Simulation summary

orthorhombic Ca2CdSe3 [Immm, No. 71] by vdW-DF3-opt2 (remark: without LO-TO splitting) → highest phonon wavenumber at q = 0 (without LO–TO splitting) 277 cm^-1